At the HSE06 level, interstitial N next to interstitial O in diamond cubic Si (space group Fd-3m) (charge 0, spin 1/2, about Cs symmetry, nucleus: Si with 4 Si at 2.34 to 2.36 Å, 3.78 Å from the atom with the most spin, mean of 2 alike) (remark: this charge is never the stable one; the isotropic part lacks core polarization) shows a principal ²⁹Si hyperfine value (smallest in size) of -22.4 MHz, a principal ²⁹Si hyperfine value (middle in size) of -23.1 MHz and a principal ²⁹Si hyperfine value (largest in size) of -33.1 MHz.
At the HSE06 level, a silicon vacancy in 3C-SiC (3C polytype, charge +1, spin 1/2, about C2v symmetry, nucleus: Si with 4 C at 1.86 to 1.90 Å, 3.72 Å from the atom with the most spin, mean of 4 alike) (remark: a lower, rearranged state exists; the state is in doubt; may be spin-contaminated; the isotropic part lacks core polarization) shows a principal ²⁹Si hyperfine value (smallest in size) of -11.6 MHz, a principal ²⁹Si hyperfine value (middle in size) of -11.9 MHz and a principal ²⁹Si hyperfine value (largest in size) of -13.7 MHz.